Simulation summary

optB88-vdW//rev-vdW-DF2 predicts that the forward step Al(N(CH3)2)* → Al* + N(CH3)2* on the mixed Al/Co-terminated CoAl(110) surface (remark: this method puts whole depositions too far uphill) has a reaction energy (each species adsorbed separately) of 0.70 eV.
r2SCAN ΔSCF on r2SCAN+rVV10 geometries predicts that an N atom (in N2; bonded to N) of reacted N2O (split into N2 (on Ti) and O (on Ti)) on clean TiN(100) (adsorbate coverage of 0.86 per nm²) (remark: its lab check passed, but had no case like this; other products may be lower) has a core-level N 1s binding energy (from the Fermi level, calibrated to one measured line) of 399.80 eV, a core-level N 1s binding-energy shift (relative to the substrate's own line) of 2.58 eV, an initial-state part of the N 1s shift (relative to the substrate's own line) of 2.84 eV and a final-state (screening) part of the N 1s shift (relative to the substrate's own line) of -0.26 eV.
r²SCAN predicts that an O atom (bonded to 2 Ga and 1 Zn; 3.18 Å from the defect) at interstitial H (charge -1; as a hydroxyl; nearest metals Ga at 2.4 Å, Zn at 2.6 Å, In at 2.7 Å, In at 2.7 Å and Zn at 3.0 Å) in amorphous oxide with a metal composition of In:Ga:Zn = 1:3:6 (remark: not checked against measurements; a learned potential made the glass; metals trap two of the electrons, and in HSE06 such forms are almost never as stable as charge +1; without the cell's charged background, about 0.2 eV higher per unit of positive charge; with the core hole its sign may differ) has an initial-state O 1s binding-energy shift (relative to its element's mean in the defect-free film) of -0.11 eV and an initial-state O 1s binding-energy shift (relative to the same atom without the defect) of 0.12 eV.
HSE06 gives N on O's site in amorphous In-Ga-Zn oxide (In:Ga:Zn = 2:1:1) (at an O site originally bonded to Ga at 1.86 Å, Ga at 1.90 Å, In at 2.05 Å, Fermi level at the conduction band minimum, against ½N2 and ½O2) (remark: a learned potential made the glass; not checked against measurements, and a related check on crystals missed; a single hole may be bound too weakly; one site in one model) a formation energy (charge 0) of 4.37 eV.
vdW-DF2 predicts that cyclohexene adsorbed on bare Cu(111) (adsorbed without dissociation, 1.14/nm²) (remark: the same calculation in r2SCAN+rVV10 missed its lab check) has an adsorption energy (negative if bound) of -0.47 eV.
PBEsol predicts that Ga/Cl co-substituted anatase TiO2 with 2 Ga on the Ti sublattice and 2 Cl on the O sublattice per 8 f.u. (energetically preferred among sampled configurations, mechanically free, P21 structure, axes a ≤ b of the anatase parent cell) (remark: not checked against measurements; the anatase cell is probably only metastable; includes local shifts around the defects) has a mean polar displacement of Ti along a of 0.006 Å, a mean polar displacement of Ti along b of 0.006 Å, a mean polar displacement of Ti along c of 0.000 Å and an ionic polarization from formal charges of 7.1 μC/cm².
RPBE gives Al on Li's site paired with one Li vacancy in LiAl (Fd-3m) (remark: the same calculation in r2SCAN missed its lab check on diffusion in compounds) a migration barrier of 0.15 eV.
r²SCAN gives interstitial O paired with Ti substituting for Al in copper dialuminide (CuAl2) (I4/mcm) (θ phase structure, 96-site supercell, 2.05 Å apart, sharing no host neighbours, O beside 3 Al) (remark: not checked against measurements; the interaction reaches far, so further shells and periodic images may matter; may not be converged with the k-mesh) a binding energy (positive if they attract) of -0.043 eV.
LDA predicts that polar orthorhombic HfO2 (S.G. 29, Pca21), 4.69% O site vacancies, uncompensated (no applied stress, Hf32O61 model cell, single-domain crystal, axis convention: 1 the longest axis, 3 parallel to P on the fluorite-referenced branch) (remark: not checked against measurements) has a piezoelectric constant e33 of -1.95 C/m², a piezoelectric constant e31 of -1.12 C/m², a piezoelectric constant e32 of -1.37 C/m², a piezoelectric constant e15 of -0.09 C/m² and a piezoelectric constant e24 of 0.74 C/m².
ωB97M(2) with measured sublimation enthalpies gives the reaction MoO2Br2(g) + 2 H2(g) + 2/3 NH3(g) → Mo(s) + 1/3 N2(g) + 2 HBr(g) + 2 H2O(g) (remark: the same calculation in ωB97M-V missed its lab check) a reaction enthalpy at 298 K of 0.34 eV.
HSE06 predicts that a near-interface dangling-bond defect on a C atom bonded to three Si atoms, in SiO2 on the polar (0001)/(000-1) surfaces of 4H-SiC (0.8 Å into the 4H-SiC from interface 2, the C face, (000-1), of 4H-SiC against SiO2, total charge 0, reaction: C• + H2 → C-H + H) (remark: one path at one site in one model; the H2 is bound to the site; the released atom ends up bonded, not free; a doubtful saddle; no saddle lies above both ends; this method missed its lab check) has a forward barrier of 0.00 eV and a reverse barrier of 0.98 eV.
r²SCAN predicts that HfO2 in the polar orthorhombic Pca2_1 phase (polar-phase (111) in-plane lattice, ε_∥ = +2%, this phase in its lowest-energy epitaxial orientation) (remark: not checked against measurements) has a calculated band gap of 4.95 eV.
a collision-limit estimate on ωB97M-V//PBE0-D3(BJ) predicts that the gas-phase reaction Zr(NMe2)(OiPr)3 → Zr(NMe2)(OiPr)2 + OiPr (remark: not checked against measurements) has a log10 of an upper bound on the high-pressure rate constant in s⁻¹ (200 °C) of -32.8, a log10 of an upper bound on the high-pressure rate constant in s⁻¹ (300 °C) of -23.5 and a log10 of an upper bound on the high-pressure rate constant in s⁻¹ (400 °C) of -17.0.
PBEsol predicts that substitutional Re on the Al site at the 1/2⟨110⟩ edge dislocation in aluminium (Al) (Fm-3m) (Burgers vector b = 1/2⟨110⟩, ξ = ⟨112⟩, glide on (111), linear defect density of 1 per 9.8 Å) has a distance from Re to its nearest atom (at the core) of 2.62 Å, a Löwdin charge of Re (at the core) of 0.06 e, a distance of its best site from the core's centre of 4.7 Å and an excess Voronoi volume of its best site in the clean core of -1.9 %.
B2GP-PLYP-D3(BJ)//ωB97X-D3(BJ) gives the loss of OH from PtO(OH) to give PtO in the gas phase (remark: not checked against measurements; spin-contaminated) a bond dissociation energy at 0 K of 3.17 eV.
PBEsol predicts that the Σ13 (31-40) twin boundary in WC-type MoP (remark: not checked against measurements) has a work of separation of 4.06 J/m².
B2GP-PLYP-D3(BJ)//ωB97X-D3(BJ) gives gaseous Ni(CO)3(OH2) (name: aquatricarbonylnickel) (remark: not checked against measurements; the double hybrid and the other functionals disagree) an adiabatic ionization energy of 8.97 eV.
transition-state theory on ωB97M-V//r2SCAN+rVV10 gives the reaction SiHCl3(g) → SiCl3* + H* (dissociative adsorption; SiCl3 goes to the Si atom and H to the Ge atom) at the two atoms of one dimer (bare Si and bare Ge) on otherwise H-covered Si(001)-2×1 (2.36 nm² cell) (remark: r2SCAN+rVV10 missed its lab check on barriers) a log10 of the rate constant of crossing the barrier in s⁻¹ (from the adsorbed state, 800 °C) of 8.3 and a log10 of the rate constant of crossing the barrier in s⁻¹ (from the adsorbed state, 1000 °C) of 8.9.
r²SCAN predicts that a freestanding 0.41-nm-thick (111)-oriented thin film of nickel monoaluminide (NiAl) (Pm-3m) (5 atomic layers, symmetric Al termination) (remark: this method missed its lab check on elements' work functions) has a work function of 4.55 eV.
r²SCAN predicts that interstitial H near the interface of amorphous Al2O3 on amorphous InGaZnO4 (5.2 Å into the amorphous Al2O3 from interface 2, bonded to 1 O at charge +1, bonded to 3 Al at charge -1) (remark: one site in one model; a metastable level in HSE06; its depth differs with its charge; the same calculation in HSE06 missed its lab check) has a transition level above valence band of amorphous InGaZnO4 (0/-1) of 1.36 eV.
RPBE//rev-vdW-DF2 predicts that the reaction Zn(C2H5)(acac)* → Zn(acac)* + C2H5* on Ir(111) (acac: acetylacetonate) (remark: the top lies below the separated reactants or products) has an activation barrier from the adsorbed reactant of -0.14 eV and an energy of the transition state relative to the gas-phase reactant of -0.19 eV.
HSE06 predicts that a defect pair of a substitutional In impurity and a substitutional Zn impurity in elemental silicon (Si) (charge 0, spin 1/2, about Cs symmetry, nucleus: In with 3 Si at 2.52 to 2.54 Å and 1 Zn at 2.89 Å, part of the defect, 3.94 Å from the atom with the most spin) (remark: the cell is far too small for this state; the isotropic part lacks core polarization) has a principal ¹¹⁵In hyperfine value (smallest in size) of -31.5 MHz, a principal ¹¹⁵In hyperfine value (middle in size) of -79.8 MHz and a principal ¹¹⁵In hyperfine value (largest in size) of -95.2 MHz.
rev-vdW-DF2 on r2SCAN+rVV10 geometries predicts that a single Cr atom on free-standing graphene with a single C vacancy (biaxial tension, 2%) (remark: the same calculation in r2SCAN+rVV10 missed its lab check) has a binding energy (at its deepest site, against the free atom, positive if bound) of 6.91 eV and an energy relative to the free atom (at the transition state for passing through) of -4.22 eV.
ωB97X-D3(BJ) predicts that gaseous GeO (name: germanium monoxide) has a Hirshfeld charge on the Ge atom of 0.43 e and a Hirshfeld charge on the O atom of -0.43 e.